DFT results

RPBE gives Sn substituting for Rh at the Σ5 (310)[001] symmetric tilt grain boundary in CsCl-type RhAl (one solute atom per 0.84 nm²) (remark: not checked against measurements) a Rice-Wang change in the work of separation per solute atom (negative if embrittling) (solute at its most stable site on either fracture surface) of -2.60 eV.

PBEsol on HSE06 geometries predicts that nitrogen at the oxygen position complexed with a vacant indium site in InGaZnO4 [P2/m, No. 10] (Ga and Zn ordered in rows, charge -1, spin 1/2, on the In site with 6 O at a mean 2.19 Å and the O site with 1 Ga and 3 In at a mean 2.15 Å, about C1 symmetry, nucleus: In with 5 O at 2.10 to 2.27 Å and 1 N at 2.23 Å, 2.23 Å from the atom with the most spin) (remark: this charge is never the stable one) has a quadrupole coupling eQVzz/h of ¹¹⁵In of -84.0 MHz and a net spin on the atom (in its Voronoi cell) of 0.000 electrons.

DFT-r2SCAN predicts that the O PKA in Si2N2O (sinoite, lattice axes ordered c < b < a, site with 2 bonds to Si, 200-atom cell, 0 K, primary knock-on directed roughly 3° off [010], 74° from the nearest bond direction, line passing 1.6 Å from the Si atom 0.4 Å ahead, single MD trajectory, recoil energy 18.8 eV) (remark: not checked against measurements) has an energy stored in the relaxed damage of 8.54 eV.

DFT (LDA) predicts that zinc blende ZnO doped with 8.33% Co on the cation sites (0 GPa, Zn44Co4O48 quasirandom supercell, single configuration) (remark: not checked against measurements; an electronic state is unsure) has a lattice constant a of 4.486 Å.